{"compound": "ordered TiPtCuIn0.5Al0.5", "space_group": "P-4m2, no. 115", "system": "point defect Hf_Ti (14-fold site), substitution level 1/8", "method": "HSE06", "D(E) averaged from about 0.4 eV below to about 0.4 eV above EF [states/eV per atom]": 0.268}
{"compound": "orthorhombic perovskite BiInO3", "space_group": "Pna21, no. 33", "system": "(100) slab, film 8.9 angstroms in thickness", "method": "r²SCAN", "surface formation energy [J m-2]": 0.92}
{"compound": "CdZn2SeTe2", "space_group": "C222, no. 21", "method": "DD-r²SCANH", "calculated widest band gap in the vicinity of the Fermi level [eV]": 0.885, "calculated energy of the lowest unoccupied state relative to the highest occupied state [eV]": 0.885}
{"compound": "MgYSc4", "space_group": "P4/mmm", "method": "PBEsol", "mean atomic volume [A^3/atom]": 24.6}
{"compound": "ordered Ti4Sn0.5Ge0.5N2O", "space_group": "Imm2, no. 44", "method": "MACE-MPA-0 (machine-learned potential)", "isotropic aggregate VS [km s⁻¹]": 3.972, "ΘD (elastic) [K]": 581.5}
{"compound": "Au4Ag7Sb", "space_group": "C2/m, no. 12", "system": "neutral point defect v_Ag (site 3 of 4), 36-atom cell, chemical potentials of the pure elements", "method": "r²SCAN", "E_f [eV]": 0.24}
{"compound": "MoWO6", "space_group": "P-1", "method": "HSE06", "calculated bandgap [eV]": 2.75}
{"compound": "Hf4Nb2C3N3", "space_group": "P2/m, no. 10", "system": "neutral point defect v_Hf (site 1 of 2), 24-atom cell, chemical potentials of the pure elements", "method": "MACE-MPA-0 (machine-learned potential)", "E_f [eV]": 4.87}
{"compound": "CaZnGe", "space_group": "P-62m", "system": "(10-10) surface, 11.9 Å film", "method": "HSE06", "calculated bandgap [eV]": 0.00}
{"compound": "ordered MgAs0.5Sb1.5", "space_group": "Cmc21, no. 36", "method": "HSE06", "optical transition energy (median) [eV]": 3.089}
{"compound": "rhombohedral BaTiO3", "space_group": "R3m", "system": "Si substituting for O, 1 in 21", "method": "PBEsol", "net magnetic moment of the simulation cell (spin only) [Bohr magnetons]": 2, "maximum site-projected spin moment [Bohr magnetons]": 0.627}
{"compound": "YPtAu2", "space_group": "I-4m2, no. 119", "system": "neutral point defect Y_Au (site 2 of 2), 36-atom cell, chemical potentials of the pure elements", "method": "HSE06", "remark": "doubtful: it includes the strain energy of another functional's geometry", "E_f [eV]": -0.02}
{"compound": "Sb8Te3", "space_group": "C2/m, no. 12", "system": "neutral point defect Sb_i, supercell size: 33 atoms, chemical potential limit: Sb-rich", "method": "PET-OMAD-S (machine-learned potential)", "remark": "doubtful: it includes the strain energy of another functional's geometry", "E_f [eV]": 1.46}
{"compound": "CaMgCu", "space_group": "Pbcm, no. 57", "system": "point defect Al_Mg, substitution level 1/8", "method": "LDA", "D(E) averaged from about 0.4 eV below to about 0.4 eV above EF [states/eV per atom]": 0.513}
{"compound": "Ba2Sr8Mg", "space_group": "C2/m, no. 12", "system": "(110) slab, film 6.1 angstroms in thickness", "method": "r²SCAN", "surface formation energy [J m-2]": 0.42}
{"compound": "B4AlSbP2As2", "space_group": "Imm2, no. 44", "method": "SCAN", "remark": "doubtful: it includes the strain energy of another functional's geometry", "formation enthalpy [eV atom⁻¹]": -0.07}